Computed values

We ran transition-state theory on r2SCAN+rVV10 on a single Co adatom on Pt(1 ML, pseudomorphic)/Ru(0001) (remark: not checked against measurements; the added element's arrangement is assumed; only a scale, as the barrier is under 3 kT) and found that its jump rate per path along the easiest diffusion direction at 100 °C is 1.4e+11 s⁻¹, its jump rate per path along the easiest diffusion direction at 250 °C is 3.1e+11 s⁻¹ and its jump rate per path along the easiest diffusion direction at 400 °C is 4.8e+11 s⁻¹.
We ran transition-state theory on RPBE with r2SCAN+rVV10's prefactor on Pt/W(110) (single adatom) (remark: the same calculation in r2SCAN+rVV10 missed its lab check on barriers) and found that its jump rate per path along the easiest diffusion direction at 25 °C is 340 s⁻¹, its jump rate per path along the easiest diffusion direction at 100 °C is 25000 s⁻¹, its jump rate per path along the easiest diffusion direction at 250 °C is 3.4e+06 s⁻¹ and its jump rate per path along the easiest diffusion direction at 400 °C is 5.2e+07 s⁻¹.